compound & system & method & remark & ΔE$_{seg}$ (reference: solute at its most stable site in bulk Ru, negative = favourable) [eV] \\
\hline
interstitial C at the asymmetric 70° grain boundary (10 -6 -4 1)/(8 -6 -2 -9) in hcp Ru & site ranked 49 of 94 from the most stable by a learned potential, 0.99 solute atoms per nm² & r2SCAN & not checked against measurements & -0.43 \\